{"compound": "underdense amorphous InGaZnO4 of density 5.24 g/cm³", "system": "O atom (bonded to 1 In and 3 Zn; 2.84 Å from the defect) at an O vacancy (charge 0; the missing O was bonded to 1 Ga and 2 Zn; nearest metals Ga at 1.4 Å, Zn at 1.6 Å, Zn at 2.4 Å, Zn at 3.2 Å and In at 3.5 Å)", "method": "LAK on r²SCAN geometries", "remark": "such values missed their lab check; a learned potential made the glass", "quadrupole coupling C_Q of ¹⁷O [MHz]": -2.16}